DFT results

PBEsol gives rutile hafnium oxide (biaxially strained by +2% in the (001) plane, cell otherwise fixed) a strain energy of 13.50 meV per atom and a mean in-plane stress σ$_∥$ (positive = tensile) of 8.758 GPa.
MACE-MPA-0+D3(BJ) (machine-learned potential) predicts that cubic calcium metasilicate perovskite (Pm$\bar{3}$m, cubic) (under uniaxial strain of -1% in the [001] direction) has a strain energy of 0.962 meV per atom and a stress along the uniaxial loading direction (positive for tension) of -3.435 GPa.
r2SCAN+rVV10+SOC gives BaSi$_6$N$_8$O (Imm2, orthorhombic) ((001) biaxial strain, ε = -2.4%) a strain energy of 19.71 meV per atom and a mean in-plane stress σ$_∥$ (positive = tensile) of -11.39 GPa.
r²SCAN predicts that Cs$_2$BaCd$_2$Se$_4$ (C2/m, monoclinic) (under uniaxial strain of +3.6% in the [100] direction) has a strain energy of 5.402 meV per atom and a stress along the uniaxial loading direction (positive for tension) of 1.296 GPa.
vdW-DF2 predicts that HfZrS$_3$Te (Cm, monoclinic) (biaxially strained by +1.5% in the (100) plane, cell otherwise fixed) has a strain energy of 4.335 meV per atom and a mean in-plane stress σ$_∥$ (positive = tensile) of 1.727 GPa.
rigid-ion Morse (force field) gives ZnO (P42/mnm) (+0.8% uniaxial strain along [001]) a strain energy of 0.242 meV per atom and a stress along the uniaxial loading direction (positive for tension) of 0.790 GPa.
PBEsol gives RbHgScF$_6$ (P312, trigonal) (under uniaxial strain of +1.2% in the [11$\bar{2}$0] direction) a strain energy of 0.233 meV per atom and a stress along the uniaxial loading direction (positive for tension) of 0.331 GPa.
PET-MAD-S 1.6 (machine-learned potential) gives Al$_4$NPAs$_2$ (P$\bar{4}$2m, tetragonal) (biaxially strained by +2% in the (001) plane, cell otherwise fixed) a strain energy of 9.527 meV per atom and a mean in-plane stress σ$_∥$ (positive = tensile) of 3.957 GPa.
SevenNet-l3i5 (machine-learned potential) predicts that Cu$_2$HgSiSeS$_2$Te (Cm, monoclinic) (under uniaxial strain of -0.5% in the [100] direction) has a strain energy of 0.134 meV per atom and a stress along the uniaxial loading direction (positive for tension) of -0.375 GPa.
rigid-ion Morse (force field) predicts that Mg2SiO4 (P-3m1) (+2% biaxial strain in the (0001) plane) has a strain energy of 5.188 meV per atom and a mean in-plane stress σ$_∥$ (positive = tensile) of 3.685 GPa.
PET-MAD-S 1.6 (machine-learned potential) gives CuPb$_2$As$_3$ (Cc, monoclinic) (biaxially strained by +3% in the (010) plane, cell otherwise fixed) a strain energy of 17.55 meV per atom and a mean in-plane stress σ$_∥$ (positive = tensile) of 3.197 GPa.
r²SCAN predicts that InAlPAs (P3m1) (+3% shear strain between [1-100] and [0001]) has a strain energy of 2.087 meV per atom and a stress in shear of 0.918 GPa.
rSCAN gives Al2BP3 (P3m1) (+3% uniaxial strain along [0001], other dimensions held) a strain energy of 11.60 meV per atom and a stress along the uniaxial loading direction (positive for tension) of 6.962 GPa.
rVV10 gives InAlP$_2$ (I$\bar{4}$2d, tetragonal) ((001) biaxial strain, ε = +3%) a strain energy of 12.71 meV per atom and a mean in-plane stress σ$_∥$ (positive = tensile) of 2.784 GPa.
rVV10 gives GaAlS$_2$Se (Cm, monoclinic) ((100) biaxial strain, ε = +0.5%) a strain energy of 0.324 meV per atom and a mean in-plane stress σ$_∥$ (positive = tensile) of 0.441 GPa.
PET-OMat-S (machine-learned potential) predicts that VMnAl$_2$ (F$\bar{4}$3m, cubic) (ε = -3% along [110], all other strain components zero) has a strain energy of 9.241 meV per atom and a stress along the uniaxial loading direction (positive for tension) of -7.977 GPa.
PET-OMAD-S (machine-learned potential) gives Rh3Ag2Sb (P-3m1) (+2.4% biaxial strain in the (0001) plane) a strain energy of 18.07 meV per atom and a mean in-plane stress σ$_∥$ (positive = tensile) of 7.534 GPa.
PBEsol gives MgO2 (Pa-3) (-1.5% biaxial strain in the (001) plane, other dimensions held) a strain energy of 5.218 meV per atom and a mean in-plane stress σ$_∥$ (positive = tensile) of -5.482 GPa.
MACE-MPA-0+D3(BJ) (machine-learned potential) predicts that K2BaMo2O8 (R-3m) (-2% uniaxial strain along [1-100]) has a strain energy of 0.670 meV per atom and a stress along the uniaxial loading direction (positive for tension) of -0.589 GPa.
PBEsol predicts that Ba2AuP (Fm-3m) (+1.5% biaxial strain in the (111) plane) has a strain energy of 3.115 meV per atom and a mean in-plane stress σ$_∥$ (positive = tensile) of 1.127 GPa.
rev-vdW-DF2 gives SnGeO$_2$ (P4/nmm, tetragonal) (under uniaxial strain of +2% in the [100] direction) a strain energy of 0.199 meV per atom and a stress along the uniaxial loading direction (positive for tension) of 0.075 GPa.
r²SCAN gives InAl$_2$NAs$_2$ (P3m1, trigonal) ((0001) biaxial strain, ε = -1%) a strain energy of 2.476 meV per atom and a mean in-plane stress σ$_∥$ (positive = tensile) of -1.937 GPa.
CHGNet 0.3.0 (machine-learned potential) predicts that YRhIn$_2$ (Cmcm, orthorhombic) ((100) biaxial strain, ε = +1.6%) has a strain energy of 0.890 meV per atom and a mean in-plane stress σ$_∥$ (positive = tensile) of 0.386 GPa.
MACE-MPA-0 (machine-learned potential) gives Al3B2P3As2 (R3m) (+0.75% biaxial strain in the (0001) plane) a strain energy of 1.218 meV per atom and a mean in-plane stress σ$_∥$ (positive = tensile) of 1.439 GPa.